r2SCAN+rVV10 gives the (01$\bar{1}$4) facet of K$_{2}$Al$_{4}$GeSiAs$_{2}$ in P3m1, no. 156 a surface energy of 0.63 J/m². GGA-PBEsol predicts that the (311) surface of Sc3O4 in Fd-3m (remark: perhaps lowered by a distortion) has a surface energy of 1.16 J/m². r²SCAN gives the (2 1 1) facet of Pt$_{2}$Sn$_{3}$Sb in Pn$\bar{3}$m, no. 224 a surface energy of 0.54 J/m². r2SCAN+rVV10 predicts that the (1 1 2) facet of In$_{3}$AlN$_{4}$ in I$\bar{4}$2m, no. 121 (remark: may be polar) has a surface energy of 2.57 J/m².